Calculated properties

(110)-oriented rutile TiO2 with a bare surface, reaction Ti* + 4 Hacac(g) → Ti vacancy holding 4 H + Ti(acac)4(g) at a top Ti atom (originally bonded to 5 O), 1.15 nm² slab cell
functional: HSE06-D3(BJ)//r2SCAN+rVV10
remark: r2SCAN+rVV10 missed its lab check on which materials etch; sensitive to the slab's thickness
energy change of the overall reaction per etched atom: -0.45 eV

amorphous HfO2 with 6.7 F per nm², reaction Hf* + 4 F* + 2 SiH4(g) → Hf vacancy + HfH2F2(g) + 2 SiH3F(g) at a top Hf atom (originally bonded to 5 F and 1 O), 1.19 nm² cell
functional: r2SCAN+rVV10
remark: this method missed its lab check on which materials etch; one patch of a glass that a learned potential made; the surface is metastable, as it has a lower form
energy change of the overall reaction per etched atom: 6.51 eV

β-ZrF4(100), reaction Zr* + 4 F* + HCl(g) → Zr vacancy + ZrF3Cl(g) + HF(g) at a top Zr atom (originally bonded to 6 F), 1.54 nm² cell
functional: rev-vdW-DF2//r2SCAN+rVV10
remark: r2SCAN+rVV10 missed its lab check on which materials etch
energy change of the overall reaction per etched atom: 2.79 eV

bulk ZnCl2 [Pna21], etch reaction ZnCl2(s) + 2 HCOOH(g) → Zn(HCOO)2(g) + 2 HCl(g)
functional: HSE06-D3(BJ)//r2SCAN+rVV10
remark: only r2SCAN+rVV10 has a lab check's verdict
energy change of the overall reaction per etched atom: 2.56 eV